formula & space group & system & functional & remark & result \\
\hline
cubic Ga1 P1 & F-43m, #216 & Mg_Ga at the (111) intrinsic stacking fault, charge -1 & HSE06 on r²SCAN geometries (VASP) & not checked against measurements; uncertain by about 0.005 eV from the potential step across the fault & dopant segregation energy at the site closest to the fault plane, taken from the side of the polar fault with the lower dopant energy, negative values meaning segregation is favored -0.048 eV \\
Ru monomer on Cu(111) with a quarter of the first-layer atoms replaced by Au & - & - & transition-state theory on r²SCAN+rVV10 & not checked against measurements; the added element's arrangement is assumed & single-path hopping rate in the most favorable direction at 25 °C 7.9e+06 s⁻¹; single-path hopping rate in the most favorable direction at 100 °C 1e+08 s⁻¹; single-path hopping rate in the most favorable direction at 250 °C 1.9e+09 s⁻¹; single-path hopping rate in the most favorable direction at 400 °C 9.9e+09 s⁻¹ \\
pristine α-Al2O3(0001) & - & C atom (bonded to 2 O and C, and to O of the surface) of intact adsorbed CF3COOH, coverage 0.73 per nm² & HSE06 ΔSCF on r²SCAN+rVV10 geometries & its lab check passed, but had no case like this; at best metastable, as a reacted form is lower; a bond of the surface opens & C 1s binding energy (referenced to the vacuum level of the adsorbate-free surface, calibrated to one measured line) 294.98 eV \\
I loss from SiI3CH3* to give SiI2CH3* and I* on the Si-terminated (10-11) facet of hexagonal-phase MoSi2 & - & - & harmonic transition-state theory on RPBE//rev-vdW-DF2 & the surface itself rearranges & log10 of the reverse rate constant in s⁻¹ at 300 °C, per site at unit coverages 2.1; base-10 logarithm of the reactive sticking coefficient at 300 °C -13.1 \\
cuprite Cu2O & - & zinc substituting for copper (Zn_Cu), in its lowest form at each charge & HSE06 hybrid DFT & not checked against measurements & defect relaxation volume for q = 0 3.7 Å³ \\
gas-phase reaction ZnH(OiPr) → ZnH + OiPr & - & - & a collision-limit estimate on ωB97M-V//PBE0-D3(BJ) & not checked against measurements; unsure, as CCSD(T) disagrees & log10 of an upper bound on the high-pressure rate constant in s⁻¹ at 200 °C -22.8; log10 of an upper bound on the high-pressure rate constant in s⁻¹ at 300 °C -15.6; log10 of an upper bound on the high-pressure rate constant in s⁻¹ at 400 °C -10.6 \\
hydroxylated rutile SnO2(110), with 4.7 terminal OH and 4.7 bridging OH per nm² & - & Mo atom (in ClMoO2; bonded to 2 O and Cl, and to O of the surface) of the adsorbed product of the step O-H* + MoO2Cl2 → O-MoO2Cl* + HCl, coverage 0.78 per nm² & HSE06 ΔSCF on r²SCAN+rVV10 geometries & its lab check passed, but had no case like this; its calibration, in a metal, may not carry over; the product may have lower forms; less sure, as electrons probably drifted into a level that the hole pulls down; functionals disagree widely; less sure for a transition metal in a compound & Mo 3d5/2 binding energy (referenced to the vacuum level of the adsorbate-free surface, calibrated to one measured line) 238.32 eV \\
PtF6–purge–SiH3N(CH3)2–purge sequence for thermal ALD of PtSi on the Si-terminated PtSi(011) substrate (lattice constants b < a < c) & - & doses: 10 Pa for 2 s then 100 Pa for 10 s, with 5 s purges & a mean-field microkinetic model on RPBE//rev-vdW-DF2 (worse than guessing on published processes) & this model missed its lab check; some by-products' volatility is assumed; saturation is unsure, as dense layers rebuild the surface; no growth of PtSi; that may be false, as this functional puts deposition too far uphill; not yet steady & net Pt deposition per ALD cycle at 300 °C -0.017 atoms/nm²; net Si deposition per ALD cycle at 300 °C -0.017 atoms/nm²; net Pt deposition per ALD cycle at 400 °C 0.054 atoms/nm²; net Si deposition per ALD cycle at 400 °C -0.014 atoms/nm² \\